Calculated properties

I4/mmm barium peroxide (001)/R-3m NaRhO2(10-14)
functional: r²SCAN+rVV10
work of separation: 0.80 J/m^2
smallest cross-interface atomic separation: 2.08 Å
interfacial dipole: -0.58 eV

palladium monogermanide contact to germanium(111)
functional: r²SCAN with HSE06 band edges
φBn: 0.69 eV
φBp: -0.04 eV

Fm-3m rhodium(111)/P63/mmc indium monoselenide (0001)
functional: r²SCAN+rVV10
smallest cross-interface atomic separation: 2.42 Å
interfacial dipole: 0.58 eV

I-42d copper aluminum ditelluride (001)/I-42d zinc tin antimonide (100) interface
functional: hybrid DFT (HSE06)
remark: not checked against measurements
barrier height for holes going from the film to the substrate: -0.32 eV
barrier height for electrons going from the substrate to the film: 1.43 eV

GaAs0.1875P0.8125/AlP on GaAs0.1875P0.8125(001)
functional: HSE06 + SOC
barrier height for electrons going from the first layer to the second layer: -0.617 eV
barrier height for holes going from the first layer to the second layer: 0.726 eV
theoretical bandgap of the first layer: 2.120 eV
theoretical bandgap of the second layer: 2.229 eV

Zn0.75Mg0.25O/zinc oxide heterojunction, pseudomorphic on ZnO(0001)
functional: HSE06 + SOC
remark: this method failed a lab check: barrier for holes
barrier height for holes going from the first layer to the second layer: -0.203 eV

cadmium contact to silicon(001)
functional: DFT (r2SCAN)
interfacial energy: 0.85 J/m^2

1L molybdenum disulfide/Hf2Tb2O7 interface
functional: r²SCAN with hybrid band edges
remark: a learned potential made the glass; this method failed its lab check; 4f levels left out
conduction-edge offset (insulator relative to the semiconductor): 3.179 eV
valence-edge offset (hole barrier): 0.745 eV